a-In–Ga–Zn–O with cation ratio In:Ga:Zn = 5:1:6, O atom (bonded to 2 In and 2 Zn; 3.58 Å from the defect) at interstitial H (charge -1; as a hydroxyl; nearest metals Zn at 2.5 Å, Zn at 2.6 Å, Ga at 2.7 Å, In at 2.7 Å and In at 2.8 Å) by r²SCAN (remark: not checked against measurements; a learned potential made the glass; it may ionize in a larger cell; metals trap two of the electrons, and in HSE06 such forms are almost never as stable as charge +1; includes a lasting rearrangement of the glass; without the cell's charged background, about 0.2 eV higher per unit of positive charge; with the core hole its sign may differ) → initial-state ΔBE(O 1s) vs. the O mean in the defect-free film 0.30 eV, ΔE$_{B}$(O 1s, initial state) with respect to the same site in the defect-free cell -0.16 eV
a-In–Ga–Zn–O with cation ratio In:Ga:Zn = 10:1:1, O atom (bonded to 2 In, 1 Ga and 1 Zn; 3.03 Å from the defect) at an O vacancy holding one H (charge -1; as H on metal; the missing O was bonded to 3 In and 1 Ga; nearest metals In at 1.8 Å, Ga at 1.9 Å, In at 2.4 Å, In at 2.8 Å and In at 3.4 Å) by r²SCAN (remark: not checked against measurements; a learned potential made the glass; it may ionize in a larger cell; metals trap two of the electrons, and in HSE06 such forms are almost never as stable as charge +1; without the cell's charged background, about 0.2 eV higher per unit of positive charge; with the core hole its sign may differ) → initial-state ΔBE(O 1s) vs. the O mean in the defect-free film 0.50 eV, ΔE$_{B}$(O 1s, initial state) with respect to the same site in the defect-free cell -0.17 eV
amorphous In-Zn oxide (In:Zn = 1:3), O atom (bonded to 5 Zn; 2.73 Å from the defect) at an O vacancy with one H 2.5 Å away (charge -1; as H on metal; the missing O was bonded to 1 In and 3 Zn; the metals nearest to the vacant site are Zn at 1.5 Å, Zn at 1.7 Å, In at 2.1 Å, Zn at 2.1 Å and Zn at 3.1 Å) by r²SCAN (remark: not checked against measurements; a learned potential made the glass; it may ionize in a larger cell; metals trap two of the electrons, and in HSE06 such forms are almost never as stable as charge +1; without the cell's charged background, about 0.2 eV higher per unit of positive charge; with the core hole its sign may differ) → initial-state ΔBE(O 1s) vs. the O mean in the defect-free film 0.09 eV, ΔE$_{B}$(O 1s, initial state) with respect to the same site in the defect-free cell 0.15 eV
a-In–Ga–Zn–O with cation ratio In:Ga:Zn = 3:1:1, O atom (bonded to 3 In and 1 Zn; 3.17 Å from the defect) at interstitial H (charge -1; as a hydroxyl; nearest metals Zn at 2.3 Å, In at 2.4 Å, In at 2.5 Å, In at 3.0 Å and In at 3.2 Å) by r²SCAN (remark: not checked against measurements; a learned potential made the glass; it may ionize in a larger cell; metals trap two of the electrons, and in HSE06 such forms are almost never as stable as charge +1; without the cell's charged background, about 0.2 eV higher per unit of positive charge; with the core hole its sign may differ) → initial-state ΔBE(O 1s) vs. the O mean in the defect-free film 0.64 eV, ΔE$_{B}$(O 1s, initial state) with respect to the same site in the defect-free cell 0.11 eV